Calculated properties

[r2SCAN+rVV10] AgAuBr₃ [P-1, triclinic]: principal EFG component Vzz at the Au site = -9.48 ×10²¹ V/m², EFG asymmetry (Au) = 0.68, magnitude of the Au quadrupole coupling constant = 125 MHz, highest zero-field quadrupole resonance frequency of the Au nuclei = 67.3 MHz
[DFT (r2SCAN)] Li₂CuP₂O₇ [C2/c, monoclinic], at 300 kelvin: median mean free path (MFP) of heat-conducting phonons = 33 nm, median relaxation time τ of the heat carriers = 12 ps